First-principles data

- orthorhombic potassium bismuth hafnium oxide KBiHf₂O₆ (Pmn2₁, #31): DFT (PBE) theoretical band gap 3.2 eV
- cubic manganese arsenide MnAs₂ (Pa-3, #205): DFT (r2SCAN) formation energy -0.3 eV per atom